Computed values

| Compound | Symmetry | Method | Result |
|---|---|---|---|
| tetragonal La4ScMg | P4/mmm, No. 123 | r2SCAN meta-GGA | nearest-neighbour La–Mg distance 3.47 Å; nearest-neighbour La–Sc distance 3.55 Å |
| monoclinic Pd8Ge2P | C2/m, No. 12 | r2SCAN meta-GGA | nearest-neighbour Pd–P distance 2.39 Å; nearest-neighbour Pd–Ge distance 2.40 Å |
| rhombohedral CsLi6BiO6 | R-3m, No. 166 | r2SCAN meta-GGA | nearest-neighbour Li–O distance 1.98 Å; nearest-neighbour Bi–O distance 2.14 Å; nearest-neighbour Cs–Li distance 3.06 Å |
| tetragonal CaMg4In5 | P4/mmm, No. 123 | r2SCAN meta-GGA | nearest-neighbour Mg–In distance 3.09 Å; nearest-neighbour Ca–In distance 3.35 Å |
| orthorhombic SrLaNiO4 | Cmcm, No. 63 | r2SCAN+U | nearest-neighbour Ni–O distance 1.91 Å; nearest-neighbour La–O distance 2.40 Å; nearest-neighbour Sr–O distance 2.45 Å |
| monoclinic Ca8PdAu2 | C2/m, No. 12 | r2SCAN meta-GGA | nearest-neighbour Ca–Pd distance 2.80 Å; nearest-neighbour Ca–Au distance 2.96 Å |
| orthorhombic RbGe3P3 | Pmc2_1, No. 26 | r2SCAN+rVV10 | nearest-neighbour Ge–P distance 2.31 Å; nearest-neighbour Rb–P distance 3.39 Å |
| orthorhombic Sm6Co2Ga | Immm, No. 71 | r2SCAN meta-GGA | first-neighbor distance r(Co–Co) 2.21 Å; nearest-neighbour Sm–Co distance 2.75 Å; nearest-neighbour Sm–Ga distance 3.06 Å |
| HfCo4Zn | F-43m | r2SCAN meta-GGA | first-neighbor distance r(Co–Co) 2.38 Å; nearest-neighbour Co–Zn distance 2.80 Å; nearest-neighbour Hf–Co distance 2.80 Å |
| monoclinic Sr3Au2As4 | C2/m, No. 12 | r2SCAN+rVV10 | first-neighbor distance r(As–As) 2.53 Å; nearest-neighbour Au–As distance 2.54 Å; nearest-neighbour Sr–As distance 3.22 Å |
| triclinic C8H10Br2N6O2Zn | P-1, No. 2 | r2SCAN+rVV10 | nearest-neighbour N–H distance 1.01 Å; nearest-neighbour C–H distance 1.08 Å; nearest-neighbour C–O distance 1.24 Å; nearest-neighbour C–N distance 1.32 Å; nearest-neighbour Zn–N distance 2.03 Å; nearest-neighbour Zn–Br distance 2.42 Å |
| Ba2Ag2In3 | C2/m | r2SCAN meta-GGA | nearest-neighbour Ag–In distance 2.84 Å; nearest-neighbour Ba–Ag distance 3.44 Å |